A C atom (in C3H9Si; bonded to 3 H and Si; one of 3 alike) of the adsorbed product of the step SiMe3(NMe2) → SiMe3* + NMe2* on bare β-Ga$_{2}$O$_{3}$ (010) surface (θ = 0.73 nm⁻²) was studied in HSE06 ΔSCF on r²SCAN+rVV10 geometries (remark: not checked against measurements; the surface is metastable, as it has a lower form; the product may have lower forms), where its C 1s CLS (reference: C bonded to 3 H and 1 Si in gaseous TMSDMA) equals 0.25 eV.
A C atom (bonded to 2 O and C) of intact adsorbed tBuCOOH on amorphous HfO$_{2}$ with 6.7 OH groups/nm² (θ = 0.84 nm⁻²) was studied in HSE06 ΔSCF on r²SCAN+rVV10 geometries (remark: not checked against measurements; one small patch, and a learned potential made the glass; at best metastable, as a reacted form is lower; less sure, as electrons probably drifted into a level that the hole pulls down), where its core-level C 1s binding-energy shift (relative to C bonded to 2 O and C in gaseous tBuCOOH) equals -0.91 eV.
A C atom (in C2H4O2; bonded to 3 H and C) of reacted acetic acid (inserted into a surface Si-Si bond) on (2×1)-reconstructed Si(100) surface with one Si–NH$_{2}$ and one Si–H per dimer, all Si–NH$_{2}$ on the same side of the row (θ = 0.85 nm⁻²) was studied in r²SCAN ΔSCF on r²SCAN+rVV10 geometries (remark: not checked against measurements; other products may be lower), where its C 1s core-level shift (CLS) from the line of C with bonds to 3 H and to C in gas-phase AcOH equals -2.27 eV, its ΔBE_initial-state(C 1s) vs. C bonded to 3 H and C in AcOH(g) equals -0.39 eV and its core-hole screening contribution to the C 1s binding energy shift with respect to C bound to 3 H and another C in gaseous AcOH equals -1.88 eV.
Within PBEsol ΔSCF on r²SCAN+rVV10 geometries, a C atom (bonded to 3 H and S) of intact adsorbed MeSH on Mo(110), with half a layer of O in threefold hollows (2×1) (coverage 0.89 per nm²) (remark: not checked against measurements; at best metastable, as a reacted form is lower) is found to have a core-level C 1s binding-energy shift (relative to C bonded to 3 H and S in gaseous MeSH, after adding the adsorbate-free surface's work function) of -1.30 eV.
A C atom (bonded to 2 C and S) of intact adsorbed PhSH on uncovered (111) face of copper (θ = 1.14 nm⁻²) was studied in PBEsol ΔSCF on r²SCAN+rVV10 geometries (remark: not checked against measurements), where its core-level C 1s binding-energy shift (relative to C bonded to 2 C and S in gaseous PhSH, after adding the adsorbate-free surface's work function) equals -1.09 eV.
A C atom (in CH3; bonded to 3 H, and to 2 Rh of the surface) of reacted GaMe3 (split into CH3Ga (on Rh) and 2 × CH3 (on Rh)) on bare Rh(111) (coverage 1.01 per nm²) was studied in r²SCAN ΔSCF on r²SCAN+rVV10 geometries (remark: not checked against measurements; other products may be lower), where its C 1s core-level shift (CLS) referenced to C with 3 H and one Ga as bonded neighbors in the free TMGa molecule, corrected by adding the work function of the adsorbate-free surface equals -0.65 eV, its initial-state part of the C 1s shift (relative to C bonded to 3 H and Ga in gaseous GaMe3, after adding the adsorbate-free surface's work function) equals 2.51 eV and its final-state (screening) part of the C 1s shift (relative to C bonded to 3 H and Ga in gaseous GaMe3, after adding the adsorbate-free surface's work function) equals -3.16 eV.
A C atom (in C6H18HfN3; bonded to 3 H and N; one of 6 alike) of the adsorbed product of the step Hf(NMe2)4 → Hf(NMe2)3* + NMe2* on uncovered (110) face of tungsten (θ = 0.88 nm⁻²) was studied in RPBE ΔSCF on r²SCAN+rVV10 geometries (remark: not checked against measurements; the product may have lower forms), where its C 1s XPS chemical shift vs. C bonded to 3 H and N in tetrakis(dimethylamido)hafnium vapor with the work function of the adsorbate-free surface added equals -0.77 eV.
A C atom (in C4H12NSi; bonded to 2 H, N and C; one of 2 alike) of reacted SiH2(NEt2)2 (split into C4H12NSi (on O) and C4H10N (on Si)) on surface of dried amorphous SiO$_{2}$, with exposed Si atoms under strain and 1.4 free OH per square nanometre (θ = 0.69 nm⁻²) was studied in r²SCAN ΔSCF on r²SCAN+rVV10 geometries (remark: not checked against measurements; one small patch, and a learned potential made the glass; the surface is metastable, as it has a lower form; other products may be lower), where its core-level C 1s binding-energy shift (relative to C bonded to 2 H, N and C in gaseous SiH2(NEt2)2) equals 0.25 eV, its initial-state part of the C 1s shift (relative to C bonded to 2 H, N and C in gaseous SiH2(NEt2)2) equals 0.91 eV and its final-state (screening) part of the C 1s shift (relative to C bonded to 2 H, N and C in gaseous SiH2(NEt2)2) equals -0.66 eV.
A C atom (in CH3Zn; bonded to 3 H and Zn) of reacted ZnMe2 (split into CH3Zn (on Ir) and CH3 (on Ir)) on bare Ir(111) (coverage 0.98 per nm²) was studied in PBEsol ΔSCF on r²SCAN+rVV10 geometries (remark: not checked against measurements; other products may be lower; a charge-transfer final state, so the main line may lie higher), where its core-level C 1s binding-energy shift (relative to C bonded to 3 H and Zn in gaseous ZnMe2, after adding the adsorbate-free surface's work function) equals -1.30 eV.
Within PBEsol ΔSCF on r²SCAN+rVV10 geometries, a C atom (bonded to 3 H and C) of intact adsorbed EtOH on bare NiSi(010), in the setting Pnma, whose b is the shortest axis (coverage 0.89 per nm²) (remark: not checked against measurements; the thin slab distorts; the surface is metastable, as it has a lower form; the hole is probably overscreened in this small cell) is found to have a core-level C 1s binding-energy shift (relative to C bonded to 3 H and C in gaseous EtOH, after adding the adsorbate-free surface's work function) of -0.50 eV.
Within RPBE ΔSCF on r²SCAN+rVV10 geometries, a C atom (bonded to O and 2 C, and to Ru of the surface) of intact adsorbed acetone on uncovered (0001) face of ruthenium (θ = 0.99 nm⁻²) (remark: not checked against measurements) is found to have a core-level C 1s binding-energy shift (relative to C bonded to O and 2 C in gaseous acetone, after adding the adsorbate-free surface's work function) of -3.44 eV.
Mg on C's site next to interstitial C in C [Fd-3m] (charge -2, atom: C with 4 C at 1.33 to 1.52 Å, part of the defect) was studied in PBEsol ΔSCF on r²SCAN geometries (remark: such values missed their lab check), where its C 1s BE shift vs. pristine crystal equals -2.64 eV.
Within PBEsol ΔSCF on r²SCAN+rVV10 geometries, a C atom (in C8H10O2Ru; bonded to 3 H and C; one of 2 alike) of the adsorbed product of the step Ru(dmbd)(CO)3 → Ru(dmbd)(CO)2* + CO* (dmbd = 2,3-dimethylbutadiene) on bare Co(0001) (coverage 1.19 per nm²) (remark: not checked against measurements; the product may have lower forms) is found to have a core-level C 1s binding-energy shift (relative to C bonded to 3 H and C in gaseous Ru(dmbd)(CO)3, after adding the adsorbate-free surface's work function) of -1.41 eV.
A C atom (bonded to H and 2 C, and to Co of the surface; one of 2 alike) of intact adsorbed CpH on bare CoSi2(111), ending in a Si-Co-Si trilayer (coverage 0.91 per nm²) was studied in PBEsol ΔSCF on r²SCAN+rVV10 geometries (remark: not checked against measurements), where its core-level C 1s binding-energy shift (relative to C bonded to H and 2 C in gaseous CpH, 1.35 and 1.46 Å from its heavy neighbours, after adding the adsorbate-free surface's work function) equals -1.06 eV.
A C atom (in CH3O3S; bonded to 3 H and S) of reacted MeSO3H (split into CH3O3S (on Zr) and H (on O)) on hydroxylated m-ZrO$_{2}$($\bar{1}$11) at a bridging OH coverage of 4.5 nm⁻² (θ = 0.75 nm⁻²) was studied in r²SCAN ΔSCF on r²SCAN+rVV10 geometries (remark: not checked against measurements; other products may be lower), where its C 1s core-level shift (CLS) referenced to C with 3 H and one S as bonded neighbors in the free methanesulfonic acid molecule equals -1.01 eV, its initial-state part of the C 1s shift (relative to C bonded to 3 H and S in gaseous MeSO3H) equals 0.12 eV and its final-state (screening) part of the C 1s shift (relative to C bonded to 3 H and S in gaseous MeSO3H) equals -1.13 eV.
A C atom (in C2H5Zn; bonded to 2 H, C and Zn) of reacted ZnEt2 (split into C2H5Zn (on Ru) and C2H5 (on Ru)) on bare RuAl(110) (coverage 1.00 per nm²) was studied in r²SCAN ΔSCF on r²SCAN+rVV10 geometries (remark: not checked against measurements; other products may be lower), where its core-level C 1s binding-energy shift (relative to C bonded to 2 H, C and Zn in gaseous ZnEt2, after adding the adsorbate-free surface's work function) equals -1.55 eV, its initial-state part of the C 1s shift (relative to C bonded to 2 H, C and Zn in gaseous ZnEt2, after adding the adsorbate-free surface's work function) equals 0.74 eV and its final-state (screening) part of the C 1s shift (relative to C bonded to 2 H, C and Zn in gaseous ZnEt2, after adding the adsorbate-free surface's work function) equals -2.29 eV.
Within PBEsol ΔSCF on r²SCAN+rVV10 geometries, a C atom (in C6H18N3Ti; bonded to 3 H and N; one of 6 alike) of the adsorbed product of the step N-H* + Ti(NMe2)4 → N-Ti(NMe2)3* + HNMe2 on β-Si3N4(0001) with 6.0 NH2 and 6.0 NH per nm² (coverage 0.67 per nm²) (remark: not checked against measurements; the product may have lower forms) is found to have a C 1s binding energy shift relative to C bonded to 3 H and N in gas-phase TDMAT of -0.96 eV.
A C atom (in C2F3O2; bonded to 3 F and C) of reacted CF3COOH (split into C2F3O2 (on Al) and H (on O)) on amorphous Al$_{2}$O$_{3}$ with 7.2 OH groups/nm² (θ = 0.90 nm⁻²) was studied in PBEsol ΔSCF on r²SCAN+rVV10 geometries (remark: not checked against measurements; one small patch, and a learned potential made the glass; the surface is metastable, as it has a lower form; other products may be lower), where its C 1s core-level shift (CLS) from the line of C with bonds to 3 F and to C in gas-phase CF$_{3}$COOH equals -1.42 eV.
Within RPBE ΔSCF on r²SCAN+rVV10 geometries, a C atom (in C6H15NSi; bonded to 3 H and C; one of 4 alike) of reacted SiH3(NiPr2) (split into C6H16NSi (on N and Ta) and H (on Ta)) on clean, distorted cubic TaN(100) surface (θ = 0.65 nm⁻²) (remark: not checked against measurements; the thin slab distorts; the surface is metastable, as it has a lower form; the slab is probably too thin, so it may be 0.4 eV off; other products may be lower; the hole is probably overscreened in this small cell) is found to have a C 1s core-level shift relative to C bonded to 3 H and one C in gas-phase SiH$_{3}$(NiPr$_{2}$) after adding the work function of the adsorbate-free surface of -1.33 eV.
Within PBEsol ΔSCF on r²SCAN+rVV10 geometries, a C atom (bonded to H and 2 C) of intact adsorbed hexafluoroacetylacetone (enol) on bare TiN(100) surface (θ = 0.86 nm⁻²) (remark: not checked against measurements; at best metastable, as a reacted form is lower) is found to have a core-level C 1s binding-energy shift (relative to C bonded to H and 2 C in gaseous Hhfac, after adding the adsorbate-free surface's work function) of -4.06 eV.
A C atom (in C4H10Al; bonded to 3 H and C; one of 2 alike) of reacted AlEt3 (split into C4H10Al (on Ge) and C2H5 (on Si)) on bare Si0.5Ge0.5(100), with buckled dimers (p(2×2)) (coverage 0.82 per nm²) was studied in r²SCAN ΔSCF on r²SCAN+rVV10 geometries (remark: not checked against measurements; one random arrangement of the alloy; other products may be lower), where its ΔE$_{B}$(C 1s) relative to C bound to 3 H and C in the free Al(C2H5)3 molecule equals -0.93 eV, its initial-state part of the C 1s shift (relative to C bonded to 3 H and C in gaseous AlEt3) equals 0.82 eV and its final-state (screening) part of the C 1s shift (relative to C bonded to 3 H and C in gaseous AlEt3) equals -1.75 eV.